Calculated properties

hydroxylated monoclinic ZrO2(-111), with 4.5 bridging OH per nm², tetrakis(dimethylamido)hafnium adsorbed on a full inhibitor layer of trimethoxy(propyl)silane (bound by Si(nPr)(OMe)3 + H* → SiC5H13O2* + CH4O; 2.3 per nm²), 1.33 nm² cell by rev-vdW-DF2//r²SCAN+rVV10 (remark: not checked against measurements; includes a rearrangement of the surface) => adsorption energy of the intact molecule, negative when bound -0.53 eV
non-crystalline Si3N4 with 4.3 surface NH2 and 4.3 surface NH per square nanometer, tetrakis(dimethylamido)hafnium adsorbed on a full inhibitor layer of pivalic acid (bound by tBuCOOH + NH2* → C5H9O2* + NH3; 3.4 per nm²), less one molecule per cell,, 1.16 nm² cell by ωB97M-V//r²SCAN+rVV10 (remark: not checked against measurements; one patch of a glass that a learned potential made; the slab has a lower form) => adsorption energy of the intact molecule, negative when bound -0.84 eV
clean W(110) surface, trichloro(cyclopentadienyl)hafnium adsorbed on a full inhibitor layer of aniline (bound by aniline → C6H6N* + ½ H2; 2.0 per nm²), 1.48 nm² cell by r²SCAN+rVV10 (remark: not checked against measurements; the adsorbed precursor has a lower state, perhaps behind a barrier) => adsorption energy of the intact molecule, negative when bound -1.10 eV
amorphous HfO2 with 6.7 OH/nm², bis(cyclopentadienyl)dimethylhafnium adsorbed on a full inhibitor layer of acetylacetone (enol) (bound by Hacac + OH* → C5H7O2* + H2O; 3.3 per nm²), less one molecule per cell,, 1.19 nm² cell by optB88-vdW//r²SCAN+rVV10 (remark: not checked against measurements; one patch of a glass that a learned potential made) => adsorption energy of the intact molecule, negative when bound -0.80 eV